r2SCAN predicts that rhombohedral AlAu3In3As7 (R3m, No. 160) has an E_form of -0.09 eV atom⁻¹.

rev-vdW-DF2 predicts that tetragonal AlMg2Ca3 (P4/mmm, No. 123) (remark: doubtful: it includes the strain energy of another functional's geometry) has an E_form of -0.17 eV atom⁻¹.

r2SCAN predicts that rhombohedral Lu4Sr2BaO9 (R3, No. 146) has an E_form of -3.51 eV atom⁻¹.

PBEsol+D3(BJ)-ATM predicts that cubic TaNaF6 (Fm-3m, No. 225) has an E_form of -3.19 eV atom⁻¹.

HSE06 gives HfRuCoAl (F-43m) (remark: doubtful: it includes the strain energy of another functional's geometry) an E_form of -0.77 eV atom⁻¹.

LDA predicts that tetragonal SnPt2Co (P4/mmm, No. 123) (remark: not the ground state) has an E_form of -0.26 eV atom⁻¹.

RPA@r2SCAN gives TaRhSn (F-43m) an E_form of -0.53 eV atom⁻¹.

BLYP predicts that GePtS3Se (C2/m) (remark: doubtful: it includes the strain energy of another functional's geometry) has an E_form of -0.21 eV atom⁻¹.

PBEsol predicts that orthorhombic LuZnNO (Pmma, No. 51) has an E_form of -1.69 eV atom⁻¹.

r2SCAN+SOC predicts that rhombohedral Al2GaBAs4 (R3m, No. 160) has an E_form of -0.30 eV atom⁻¹.

PBEsol gives CsInI2 (C2/c) an E_form of -1.10 eV atom⁻¹.

r2SCAN predicts that CuCd2AlS4 (I-4) has an E_form of -0.90 eV atom⁻¹.

Experiment gives MgO (periclase) a formation enthalpy of -143.81 kcal/mol (single crystal, 298.15 K, macrocrystal). SCAN+rVV10 predicts that MgO (P42/mnm) has an E_form of -2.96 eV atom⁻¹.

SevenNet-0 (machine-learned potential) gives monoclinic In2AlTi6N3 (C2/m, No. 12) an E_form of -1.18 eV atom⁻¹.

r2SCAN+rVV10 gives tetragonal InGaCaS4 (P4/nbm, No. 125) an E_form of -1.25 eV atom⁻¹.

LDA gives rhombohedral Pb4Se3Te (R-3m, No. 166) (remark: doubtful: it includes the strain energy of another functional's geometry) an E_form of -0.48 eV atom⁻¹.